Calculations on V2GaS4 in I4_1/amd (under uniaxial strain of +2% in the [110] direction) with DFT-PBEsol yield a mean atomic volume of 17.6 Å3/atom.
Calculations on CdZn2S3 in P3m1 with DFT-HSE06 yield a mean atomic volume of 21.8 Å3/atom.
Calculations on Ba4PtAg in C2/m with PET-OMat-S (machine-learned potential) yield a mean atomic volume of 49.8 Å3/atom.
With r²SCAN+rVV10, we obtain for SnSi4C3Ge2 in Imm2 (+0.5% biaxial strain in the (100) plane) a mean atomic volume of 16.1 Å3/atom.
Calculations on LaLuGeN2O2 in P3m1 with MACE-MPA-0 (machine-learned potential) yield a mean atomic volume of 16.6 Å3/atom.
With DFT-r2SCAN, we obtain for PtRu in R-3m a mean atomic volume of 14.4 Å3/atom.
With DFT-PBEsol, we obtain for W2AlC in P6_3/mmc a mean atomic volume of 13.1 Å3/atom.
Calculations on pyrochlore Bi2Sn2O7 in Fd-3m (-2% uniaxial strain along [110]) with DFT-PBEsol yield a mean atomic volume of 13.5 Å3/atom.